RPBE//r2SCAN+rVV10 predicts that the reaction Si2H6(g) → SiH3* + SiH3* (dissociative adsorption) at the two atoms of one dimer (bare Si and bare Si) on bromine-passivated (2×1) reconstruction of the silicon (001) surface, outside the reaction site (2.36 nm² cell) (remark: r2SCAN+rVV10 missed its lab check on barriers) has an activation barrier (from the adsorbed state) of 0.89 eV, a transition-state energy (relative to the separated reactants) of 1.15 eV, a reverse barrier of 2.37 eV and an overall barrier (largest rise from any state to a later one) of 1.15 eV.
HSE06-D3(BJ)//r2SCAN+rVV10 predicts that the reaction O-H* + Hf(MeCp)2Me2 → O-Hf(MeCp)Me2* + MeCpH (Hf(MeCp)2Me2 = dimethylbis(methylcyclopentadienyl)hafnium) on SiOCH, modeled as methylated amorphous SiO2 with 2.8 Si-CH3 and 1.4 OH per nm² (1.45 nm² cell) (remark: r2SCAN+rVV10 missed its lab check on barriers; one patch of a glass that a learned potential made; the slab may have a lower form) has an activation barrier (from the adsorbed state) of 1.39 eV and a transition-state energy (relative to the separated reactants) of 0.44 eV.
HSE06-D3(BJ)//r2SCAN+rVV10 predicts that the reaction [C5H7O2]* + Mo(NtBu)2(NMe2)2 → NMe2* + [C5H7O2]Mo(NtBu)2(NMe2) (Mo(NtBu)2(NMe2)2 = bis(tert-butylimido)bis(dimethylamido)molybdenum) at a full inhibitor layer of acetylacetone (enol) (bound by Hacac + NH2* → C5H7O2* + NH3; 3.4 per nm²), less one molecule per cell, on amorphous Si3N4 with 4.3×10¹⁴ cm⁻² NH2 and 4.3×10¹⁴ cm⁻² NH (1.16 nm² cell) (remark: not checked against measurements; crowded by its periodic images; from a constrained structure, not a true saddle; its edge-sharing tetrahedra may be unusually reactive; one patch of a glass that a learned potential made; the slab has a lower form) has an activation barrier (from the adsorbed state) of 4.80 eV.
RPBE//r2SCAN+rVV10 gives the reaction SiH4(g) + Cl* → H* + SiH3Cl(g) (exchange with a surface group; the two bonds swap partners) at a surface Si atom on Cl-passivated Si(001)-(2×1) with one Ge atom immediately below the reaction site (2.36 nm² cell) (remark: not checked against measurements) an activation barrier (from the adsorbed state) of 2.06 eV, a transition-state energy (relative to the separated reactants) of 2.14 eV and a reverse barrier (from the adsorbed products) of 1.28 eV.